{"formula": "decomposition of adsorbed Pt(CH₃)(CO)₂ to adsorbed Pt(CO)₂ and adsorbed CH₃ on the Pt(111) surface", "xc": "rev-vdW-DF2", "remark": "the barrier may be too low, as DFT didn't follow the whole path; an earlier saddle may be higher", "Pt-C separation at the saddle point for the dissociating bond [Å]": 2.73, "imaginary frequency of the transition state (magnitude, rigid slab) [cm^-1]": 95, "Bader charge on the adsorbate in the transition state (net) [e]": 0.09, "ZPE difference between transition state and initial state [eV]": 0.00}